Computed values

Compound & Case & Theory & Remark & Result \\
\hline
α-cristobalite SiO$_{2}$(101) with 4.9 single Si-OH groups per nm² & reaction O-H* + SbBr3 → O-SbBr2* + HBr (first ligand exchange), 1.63 nm² cell & transition-state theory on HSE06-D3(BJ)//r²SCAN+rVV10 & r2SCAN+rVV10 missed its lab check on barriers; a higher saddle may lie on the way; the products lie above the transition state & log k (base 10, s⁻¹) referenced to the adsorbed state, T = 300 °C 5.7; log k (base 10, s⁻¹) referenced to the adsorbed state, T = 400 °C 6.7 \\
hydroxylated bixbyite In2O3(111), with 3.4 bridging OH per nm² & reaction O-H* + Ta(NMe2)5 → O-Ta(NMe2)4* + HNMe2 (first ligand exchange), 1.78 nm² cell & transition-state theory on r²SCAN+rVV10 & this method missed its lab check on barriers; a barrierless path may exist & log k (base 10, s⁻¹) referenced to the adsorbed state, T = 100 °C 11.0; log k (base 10, s⁻¹) referenced to the adsorbed state, T = 200 °C 11.3; log k (base 10, s⁻¹) referenced to the adsorbed state, T = 300 °C 11.4; log k (base 10, s⁻¹) referenced to the adsorbed state, T = 400 °C 11.6 \\
H-terminated Si(001)-(2×1) except at the reaction site & reaction GeH3Cl(g) → GeH3* + Cl* (dissociative adsorption) at neighbouring atoms of two dimers in one row (bare Si and bare Si), 2.36 nm² cell & transition-state theory on r²SCAN+rVV10 & this method missed its lab check on barriers & log k (base 10, s⁻¹) referenced to the adsorbed state, T = 800 °C 11.8; log k (base 10, s⁻¹) referenced to the adsorbed state, T = 1000 °C 11.9 \\
otherwise clean Si(001)-2×1 & reaction GeH3* → GeH2* + H* (decomposition of an adsorbed fragment; the group's H moves to a surface Si atom that is three or more bonds from its site) at the two atoms of one dimer (Si-GeH3 and Ge-H), 2.36 nm² cell & transition-state theory on HSE06-D3(BJ)//r²SCAN+rVV10 & r2SCAN+rVV10 missed its lab check on barriers; a bare dimer is flat rather than buckled in some state; a lower path may exist; a spin crossing wasn't calculated; a structure isn't fully relaxed; may be too high, as neighbouring dimers tilt alike at a saddle & log10(k/s⁻¹) at 400 °C 6.5; log10(k/s⁻¹) at 600 °C 7.9; log10(k/s⁻¹) at 800 °C 8.8; log10(k/s⁻¹) at 1000 °C 9.5 \\
bare Ge(100), with buckled dimers (p(2×2)) & reaction WF5* → WF4* + F* (further dissociation; following WF6 → WF5* + F*; the grafted W is bonded to one Ge of the surface), 1.28 nm² cell & transition-state theory on r²SCAN+rVV10 & not checked against measurements & log10(k/s⁻¹) at 100 °C 4.6; log10(k/s⁻¹) at 200 °C 6.3; log10(k/s⁻¹) at 300 °C 7.4; log10(k/s⁻¹) at 400 °C 8.2 \\
InN (10$\bar{1}$0) surface, otherwise clean & reaction C2H5* + H* → C2H6(g) (recombinative desorption) at two top atoms that face each other across a trough (In-C2H5 and N-H), 1.61 nm² cell & transition-state theory on r²SCAN+rVV10 & this method missed its lab check on barriers & log10[k(400 °C)/s⁻¹], starting from the first state of the path 1.8; log10[k(550 °C)/s⁻¹], starting from the first state of the path 3.8; log10[k(700 °C)/s⁻¹], starting from the first state of the path 5.2 \\
β-Si3N4(0001) with 6.0 OH and 6.0 NH per nm² & etch step (*N)2(*NH)Si(OH) + HF(g) + NH3(g) → (*N)2(*NH)SiF + H2O(g) + NH3(g) (HF replacing OH, with NH3 as the proton's relay), 1.50 nm² cell & transition-state theory on rev-vdW-DF2//r²SCAN+rVV10 & r2SCAN+rVV10 missed its lab check on barriers; a higher saddle may lie on the way; a lower path may exist; a proton is already shared or passed in the adsorbed state; the saddle covers only a later part of the step; the surface is metastable, as it has a lower form & decadic logarithm of the barrier-crossing rate constant in s⁻¹ from the adsorbed state at 25 °C -11.5; decadic logarithm of the barrier-crossing rate constant in s⁻¹ from the adsorbed state at 250 °C -1.1; decadic logarithm of the barrier-crossing rate constant in s⁻¹ from the adsorbed state at 600 °C 4.5 \\
hydroxylated monoclinic HfO2(001), with 7.6 bridging OH per nm² & reaction O-H* + (O)2Zr(C5H5)(NMe2)* → (O)3Zr(C5H5)* + HNMe2 (later ligand exchange; following O-H* + ZrCp(NMe2)3 → O-Zr(C5H5)(NMe2)2* + HNMe2 and then O-H* + O-Zr(C5H5)(NMe2)2* → (O)2Zr(C5H5)(NMe2)* + HNMe2; the grafted Zr is bonded to three O of the surface), 1.06 nm² cell & transition-state theory on r²SCAN+rVV10 & this method missed its lab check on barriers; a higher saddle may lie on the way; the products lie above the transition state & log10 of the barrier-crossing rate constant (k in s⁻¹) at 100 °C 2.9; log10 of the barrier-crossing rate constant (k in s⁻¹) at 200 °C 5.2; log10 of the barrier-crossing rate constant (k in s⁻¹) at 300 °C 6.6; log10 of the barrier-crossing rate constant (k in s⁻¹) at 400 °C 7.7 \\
clean GaAs(001)-c(4×4)α & reaction AsH2C(CH3)3(g) → AsHC(CH3)3* + H* (dissociative adsorption; AsHC(CH3)3 goes to the Ga atom and H to the As atom) at the two atoms of one dimer (bare Ga and bare As), the dimer is the middle one of its block, 1.28 nm² cell & transition-state theory on rev-vdW-DF2//r²SCAN+rVV10 & r2SCAN+rVV10 missed its lab check on barriers & log k (base 10, s⁻¹) referenced to the adsorbed state, T = 400 °C 4.4; log k (base 10, s⁻¹) referenced to the adsorbed state, T = 550 °C 6.0; log k (base 10, s⁻¹) referenced to the adsorbed state, T = 700 °C 7.1 \\
bare β-Ga2O3(010) & ligand transfer O* + BF3 → O-BF2* + F*, which hands F to a top Ga atom (originally bonded to 3 O), 1.37 nm² cell & transition-state theory on r²SCAN+rVV10 & not checked against measurements; the surface is metastable, as it has a lower form & common logarithm of the elementary-step rate constant in s⁻¹ at 150 °C, referenced to the adsorbed state 10.8; common logarithm of the elementary-step rate constant in s⁻¹ at 250 °C, referenced to the adsorbed state 11.3; common logarithm of the elementary-step rate constant in s⁻¹ at 350 °C, referenced to the adsorbed state 11.6 \\
Ta(110) with 0.8 Cl per nm² on its terrace & etch step *TaO + *Cl → TaOCl(g) (the Ta is an adatom, and takes Cl from the terrace), 1.23 nm² cell & transition-state theory on RPBE//r²SCAN+rVV10 & not checked against measurements; the products lie above the transition state & lg k from the beginning of the path, k in s⁻¹, at 25 °C 7.4; lg k from the beginning of the path, k in s⁻¹, at 250 °C 9.7; lg k from the beginning of the path, k in s⁻¹, at 600 °C 10.9 \\
amorphous Ta$_{2}$O$_{5}$ with 4.7 × 10¹⁴ OH groups/cm² & reaction O-AlMe2* + H2O → O-AlMe(OH)* + CH4 (co-reactant's ligand exchange; following O-H* + AlMe3 → O-AlMe2* + CH4; the grafted Al is bonded to one O and one OH of the surface), 1.27 nm² cell & transition-state theory on HSE06-D3(BJ)//r²SCAN+rVV10 & r2SCAN+rVV10 missed its lab check on barriers; a lower path may exist; one patch of a glass that a learned potential made & decadic logarithm of the unimolecular rate constant (s⁻¹) for reaction of the adsorbed complex at 300 °C 3.3; decadic logarithm of the unimolecular rate constant (s⁻¹) for reaction of the adsorbed complex at 400 °C 4.6 \\
clean InAs(001)(2×4)-β2 & reaction AsH2C(CH3)3(g) → AsHC(CH3)3* + H* (dissociative adsorption; AsHC(CH3)3 goes to the In atom and H to the As atom) at a threefold atom at the trench's edge and the dimer atom that it bears (bare In and bare As), 2.96 nm² cell & transition-state theory on r²SCAN+rVV10 & this method missed its lab check on barriers & log k (base 10, s⁻¹) referenced to the adsorbed state, T = 400 °C 5.3; log k (base 10, s⁻¹) referenced to the adsorbed state, T = 550 °C 6.7; log k (base 10, s⁻¹) referenced to the adsorbed state, T = 700 °C 7.6 \\
otherwise clean GaAs(110) & reaction H* + H* → H2(g) (recombinative desorption) at two bonded surface atoms (Ga-H and Bi-H), 1.35 nm² cell & transition-state theory on r²SCAN+rVV10 & this method missed its lab check on barriers & log10(k/s⁻¹) at 400 °C 8.0; log10(k/s⁻¹) at 550 °C 8.9; log10(k/s⁻¹) at 700 °C 9.5 \\
amorphous Al$_{2}$O$_{3}$ at zero adsorbate coverage & ligand transfer O* + NbCl5 → O-NbCl4* + Cl*, which hands Cl to a top Al atom (originally bonded to 3 O), 1.11 nm² cell & transition-state theory on r²SCAN+rVV10 & not checked against measurements; a higher saddle may lie on the way; a ligand has nearly transferred in the adsorbed state; one patch of a glass that a learned potential made & common logarithm of the elementary-step rate constant in s⁻¹ at 150 °C, referenced to the adsorbed state 2.7; common logarithm of the elementary-step rate constant in s⁻¹ at 250 °C, referenced to the adsorbed state 4.5; common logarithm of the elementary-step rate constant in s⁻¹ at 350 °C, referenced to the adsorbed state 5.7 \\
clean cobalt (0001) surface & reaction Co(C5H5)(CO)* → Co(C5H5)* + CO* (further dissociation; following CoCp(CO)2 → Co(C5H5)(CO)* + CO*; the grafted Co is bonded to four Co of the surface), 0.84 nm² cell & transition-state theory on r²SCAN+rVV10 & not checked against measurements & log10(k/s⁻¹) at 100 °C 9.4; log10(k/s⁻¹) at 200 °C 10.4; log10(k/s⁻¹) at 300 °C 11.0; log10(k/s⁻¹) at 400 °C 11.4 \\